Simulation summary

GGA-PBEsol predicts that Ga3Al5PAs7 (space group Pm) has an electron band mass of 0.13 m0.
r²SCAN predicts that MnBi2S4 (space group C2/m) (spins ferromagnetic) has a formation energy of -0.63 eV atom⁻¹.
rev-vdW-DF2 predicts that Pt2TiSSe5 (space group No. 8) has a formation energy of -0.64 eV atom⁻¹.
SevenNet-0 (machine-learned potential) predicts that MnFeCo2Ni (space group Fmm2) (+2.4% biaxial strain in the (001) plane) (remark: doubtful: it relaxed to a cell whose proportions differ from the given one's by over 8%) has an atomic volume of 11.2 Å³/atom.
r²SCAN predicts that indium (In) (space group No. 194) (remark: doubtful) has an average v_F of 13.70 10⁵ m/s.
GW (G0W0 from PBE) predicts that HBr phase III (space group Cmc21) (-1.2% biaxial strain in the (001) plane) has a calculated direct band gap of 7.110 eV.
r²SCAN predicts that ordered Lu2Si1.5Ge0.5O7 (space group No. 166) has a harmonic mean of the directional hole effective masses of 1.440 m0.
r²SCAN gives VNi3Si2 (space group P-6m2) a DOS near E_F (about ±0.2 eV) of 0.688 states/eV per atom.